Simulation summary

crystal & space group & theory & result \\
\hline
low-temperature argyrodite Li₆AsS₅I & - & r²SCAN & elastic constant C46 -1.0 GPa \\
tetragonal Ba₂MgRh₄Sb₃ & P-4m2, No. 115 & r²SCAN & V_zz(Ba) -3.39 ×10²¹ V/m²; η_Q(Ba) 0.28; size of the Ba NMR quadrupolar coupling C_Q 19.4 MHz; highest Ba NQR frequency 9.81 MHz; V_zz(Mg) 0.86 ×10²¹ V/m²; η_Q(Mg) 0.00 \\